| formula | space group | system | theory | remark | substitution energy [eV] |
|---|---|---|---|---|---|
| Al5InSb6 | P3m1, trigonal | Sn_In center, on 1 of 4 sublattice sites | SevenNet-l3i5 (machine-learned potential) | - | 0.46 |
| As2SSe2 | C2/m | Si substituting for As (6-fold site), 1 in 12 | PBEsol+D3(BJ) | doubtful: it includes the strain energy of another functional's geometry | -0.58 |
| OsRb2F2Br4 | C2/m, monoclinic | substitutional vanadium impurity at the Os site, on 1 of 4 sublattice sites | DFT (PBEsol) | - | -4.33 |
| ordered Cd0.75Zn0.25S | P3m1, trigonal | Cu_Zn center (site 1 of 2), on 1 of 6 sublattice sites | HSE06 hybrid DFT | doubtful: it includes the strain energy of another functional's geometry | 1.96 |
| Ge3S2Se | P2_1/m, monoclinic | Cl_S center (site 2 of 2), on 1 of 8 sublattice sites | optB88-vdW | doubtful: it relaxed to a cell whose proportions differ from the given one's by over 8% | 0.19 |
| 3R-GaSe | - | Sc_Ga center (site 2 of 2), on 1 of 14 sublattice sites | r2SCAN+D3(BJ) | - | -1.03 |
| Ga2CuSc | Cmcm, orthorhombic | Ag_Cu center, on 1 of 8 sublattice sites | PET-OMAD-S (machine-learned potential) | - | 0.41 |
| Mo3V | Fm-3m, cubic | Nb_V center, on 1 of 8 sublattice sites | SevenNet-0 (machine-learned potential) | - | 0.25 |
| B5P2AsSb2 | R3m, rhombohedral | Bi_Sb center (site 2 of 2), on 1 of 6 sublattice sites | PET-OMat-S (machine-learned potential) | - | 1.31 |
| FeMnSi4 | P4/mmm, tetragonal | Pb_Si center (next to 4 Mn and 1 Si), on 1 of 36 sublattice sites | MS0 | doubtful: it includes the strain energy of another functional's geometry | 2.83 |
| beta-CaB2H8 | P4_2/m, tetragonal | Ba_Ca center, on 1 of 4 sublattice sites | OFR2 | - | -0.36 |
| Sn2GaCuO6 | R3, rhombohedral | Hg_Ga center, on 1 of 4 sublattice sites | DFT-LDA | doubtful: it includes the strain energy of another functional's geometry | 3.03 |
| Al2GaN2As | P3m1, trigonal | Cd_Al center (site 3 of 4), on 1 of 16 sublattice sites | r2SCAN meta-GGA | doubtful | 1.88 |
| VNa3O3S | R3c, rhombohedral | N_S center, on 1 of 4 sublattice sites | HSE06 hybrid DFT | doubtful: it includes the strain energy of another functional's geometry | 3.77 |
| CaZrIr4Si4 | P4/mmm | Ge substituting for Si (site 2 of 2), 1 in 16 | PET-MAD-S 1.6 (machine-learned potential) | - | 0.69 |
| Ti2Si3 | P6_3/mmc, hexagonal | Mn_Ti center, on 1 of 16 sublattice sites | mBEEF | doubtful: it includes the strain energy of another functional's geometry | 1.25 |